## PbZnTe2 [R3m], biaxial ε∥ = +2%, (0001) plane
SG4 results
calculated band gap Eg: 0.52 eV